| compound | system | theory | remark | substitution energy of Rh for Ti relative to bulk Rh and bulk Ti [eV] | energy of segregation from the corresponding site 5.1 Å deep to this site (negative if favorable) [eV] |
|---|---|---|---|---|---|
| substitutional Rh at the Ti site 3.1 Å below the Si/Ti-terminated TiSi(210) surface | b shortest, a longest axis (b < c < a) | RPBE on rescaled rev-vdW-DF2 geometries | the same calculation in rev-vdW-DF2 missed its lab check on pure metals | 1.05 | -0.05 |